Calculated properties

The (001) surface of NbNi2 (I4/mmm) (3.9 Å film) was studied in MACE-MPA-0 (machine-learned potential), where its E_surf equals 2.4 J m-2.

Within PET-OMat-S (machine-learned potential), the (100) surface of tantalum silicide Ta₂Si (Pnma) (10.1 Å film) is found to have an E_surf of 2.9 J m-2.

Within DFT (PBEsol), the (100) surface of KNa2VSe4 (I-42m) (3.7 Å film) is found to have an E_surf of 0.2 J m-2.

Within GAM, the (110) surface of ZrAu2Ga (Fm-3m) (7.0 Å film) is found to have an E_surf of 1.1 J m-2.